Computed values

| formula | symmetry | theory | remark | formation energy from the elements [eV atom⁻¹] |
|---|---|---|---|---|
| Hg2SSe | R-3m | DFT-r2SCAN | doubtful: it includes the strain energy of another functional's geometry | -0.06 |
| GeSnO3 | Amm2 | DFT-PBEsol | - | -1.19 |